Calculated properties

DFT-HSE06 run on Cs3CdCl5 (I4/mcm) finished: calculated band gap = 4.98 eV
DFT-r2SCAN run on GdAu (Cmcm) finished: bulk modulus = 85 GPa